First-principles data

Compound  Symmetry  System  Functional  Remark  Result
Hf₂Ti₆C₅  Cm  -  GGA-PBEsol  -  D(E) averaged from about 0.4 eV below to about 0.4 eV above EF 0.491 states/eV per atom
Zn2HfSnO6  P21/c  -  r²SCAN  doubtful: the cell and its end members may not have kept one structure  alloy formation enthalpy from the Pnma parent compounds ZnHfO₃ and ZnSnO₃ 0.303 meV/atom
Cu₇Zn₂  P6̄2m  neutral Zn-on-Cu antisite defect (13-fold site), 27-atom cell  r²SCAN  -  average outward displacement of the defect's nearest neighbors 0.012 Å; max. displacement of host atoms 0.036 Å
Cu₈Al  -  (100)-oriented slab, about 8 Å thick ({110} on the underlying cubic axes)  DFT-LDA  -  calculated band gap 0.00 eV